We ran r2SCAN+rVV10 on a freestanding HfO2 membrane with (-111) faces and 6 cation layers, derived from the monoclinic P21/c polymorph (Hf-site Gd doping in the second metal layer, 2 Gd and 1 vacant O site per 44 Å² of film, uncapped) (remark: not checked against measurements; includes a move of the O vacancy to the surface; the k-mesh can miss a band edge; 4f levels left out) and found that its electron affinity (E_vac − E_C), near-dopant face is 2.21 eV and its calculated bandgap (counting any surface states) is 4.30 eV.
When a freestanding 2.94 nm (110) film of molybdenum disilicide (MoSi2) (space group I4/mmm, no. 139) (13 atomic layers thick, top surface covered by an ordered fluorine overlayer at 5.6 atoms nm⁻²) is calculated with r2SCAN (remark: this method missed its lab check on elements' work functions), the WF (avg. of top and bottom faces) is 4.85 eV.
We ran r2SCAN on an In atom (neighbours O at 2.07, 2.10, 2.11, 2.13 and 2.24 Å; nearest metal In at 3.07 Å) in amorphous indium zinc oxide with an atomic In:Zn ratio of 1:1 (no defects, quench #6) (remark: not checked against measurements; a learned potential made the glass) and found that its ΔE_B(In 1s, initial state) with respect to the pristine-film In average is -0.24 eV.
When Al at the Σ = 9 (114)[1-10] symmetric tilt grain boundary in fcc Ir (substituted for Ir, areal solute concentration 3.19 atoms/nm²) is calculated with PBEsol + Landauer transport (remark: the same calculation in r2SCAN missed its lab check on pure metals' clean boundaries; a lower structure may exist; may not be converged), the increase in resistance-area product over the clean boundary is 0.097 fΩ m², the specific resistance is 0.639 fΩ m², the average probability of electron reflection is 56.9 % and the G/A (Landauer) is 0.8898 ×10¹⁵ S/m².